monoclinic NaO5PZr in C2/c, monoclinic; B1WC; theoretical electronic band gap: 5.7 eV
tetragonal Au3Cr5 in P4/mmm, tetragonal; PBEsol+SOC; theoretical electronic band gap: 0.0 eV
rhombohedral Ga2Se6Zn3 in R3, rhombohedral, +2% biaxial strain in the (10-10) plane, other dimensions held; DFT (r2SCAN) (remark: doubtful: two programs disagree under PBEsol); harmonic mean of the directional hole effective masses: 0.783 m₀
rhombohedral In3S6Sc in R32, rhombohedral, R32 order with 38% unlike pairs; PET-MAD-S 1.6 (machine-learned potential); enthalpy of formation: -1.1 eV atom⁻¹
MgRuIrSn in F-43m; M06-SX; electronic density of states near the Fermi level (within about 0.2 eV): 0.196 states/eV per atom; mean Fermi velocity ⟨v_F⟩: 12.33 10⁵ m/s
rhombohedral AuCu2GaMg4 in R-3m, rhombohedral; MACE-MPA-0 (machine-learned potential); VRH shear modulus G: 24.51 GPa; polycrystalline Young's modulus (Hill): 64.89 GPa; C11: 109.9 GPa; C12: 42.62 GPa; C13: 29.98 GPa; C33: 126.4 GPa
PtCo7 in P-6m2; OFR2 (remark: doubtful: it includes the strain energy of another functional's geometry); enthalpy of formation: 0.0 eV atom⁻¹
rhombohedral AlLaO6Ru2 in R3, rhombohedral; SevenNet-0 (machine-learned potential); min. optical phonon freq. at Γ (imag. as negative): 94.76 1/cm
trigonal CsPRbSbZn2 in P-3m1, trigonal; hybrid DFT (HSE06); theoretical E_g^dir: 0.434 eV
rhombohedral S5SeSn7Te in R3m, rhombohedral; GAM; electron effective mass m*: 0.21 m₀
CsKMgPb in Amm2; DFT (r2SCAN); Θ_D (elastic): 109.2 K
tetragonal PSiTe2Ti2 in P-4m2, tetragonal; r2SCAN+rVV10; V/N: 20 A^3/atom
rhombohedral As3Ga4In3Sb4 in R3m, rhombohedral; SevenNet-l3i5 (machine-learned potential) (remark: without LO-TO splitting); ω_max(Γ): 211 1/cm
Ag2CuPbSe4 in I-4; DFT-PBEsol; theoretical electronic band gap: 0.0 eV
orthorhombic CoGeZr in Pnma, orthorhombic, +1% uniaxial strain along [010]; PET-OMAD-S (machine-learned potential); strain energy per atom: 0.610 meV per atom; tension-positive uniaxial stress: 1.335 GPa
ZrSe3 in P21/m, +3% biaxial strain in the (001) plane, other dimensions held; r2SCAN-L; median photon energy hν for optical transitions: 4.146 eV
orthorhombic Hf5NiPtTi in Pmm2, orthorhombic; DFT (r2SCAN); enthalpy of formation: -0.3 eV atom⁻¹
monoclinic CdCsLiSe2 in P2/m, monoclinic; hybrid DFT (HSE06); V/N: 29 A^3/atom
orthorhombic CdMg2O4Zn in Cmmm, orthorhombic; DFT (LDA); theoretical E_g^dir: 0.906 eV
trigonal Cs2NiO6Te in P-3m1, trigonal; DFT (r2SCAN); VRH shear modulus G: 17.98 GPa; polycrystalline Young's modulus (Hill): 46.73 GPa; C11: 47.19 GPa; C12: 22.24 GPa; C13: 8.20 GPa
orthorhombic BrCr2ITe2 in Pmm2, orthorhombic, no spin; rev-vdW-DF2; V/N: 26 A^3/atom
tetragonal HfMn3Ta2 in I4/mmm, tetragonal, I4/mmm order with 56% unlike pairs; DFT-PBEsol; mass density: 13.65 g/cm³; nearest-neighbor distance averaged over all atoms: 2.636 Å; unit-cell parameter a: 4.324 Å; c-axis lattice parameter: 18.36 Å
GdVO4 in I41/amd, +1.5% biaxial strain in the (100) plane; DFT (r2SCAN); maximum local spin moment: 6.752 μB; strain energy per atom: 5.567 meV per atom; mean in-plane stress σ_∥ (positive = tensile): 4.510 GPa
W2MoCo3 in Pmm2, at 6 GPa; r2SCAN+rVV10; V/N: 13 A^3/atom
PtN2 in Pa-3, -0.5% biaxial strain in the (111) plane; DFT (r2SCAN); theoretical electronic band gap: 1.7 eV
trigonal AgBi2Hg2La in P-3m1, trigonal; hybrid DFT (HSE06) (remark: doubtful: it includes the strain energy of another functional's geometry); enthalpy of formation: -0.3 eV atom⁻¹
trigonal CrGaIr in P3m1, trigonal; r2SCAN+SOC; magnetic moment: 1.1 μB per atom
BaAg2IrF8 in P2/m, +4.5% biaxial strain in the (100) plane; hybrid DFT (HSE06); theoretical electronic band gap: 1.5 eV
rhombohedral Se6Sn5 in R-3m, rhombohedral; rev-vdW-DF2; V/N: 27 A^3/atom
Ru3Rh in Pmm2; DFT (r2SCAN); electronic density of states near the Fermi level (within about 0.2 eV): 0.866 states/eV per atom; mean Fermi velocity ⟨v_F⟩: 5.225 10⁵ m/s
Ga2Al2BP5 in R3m; DFT (r2SCAN); V/N: 19 A^3/atom
NbCr2Se5S in Cm, -0.5% uniaxial strain along [010]; hybrid DFT (HSE06) (remark: doubtful: the run may have ended in a false, metastable or unconverged electronic or spin state); maximum local spin moment: 3.023 μB